TaSbO<sub>5</sub> [I4mm] by GGA-PBEsol => E<sub>form</sub> -1.9 eV atom⁻¹
SrAl<sub>2</sub>HfO<sub>6</sub> [R32] by PW91 => calculated smallest valence-to-conduction band gap at the same k-point 3.824 eV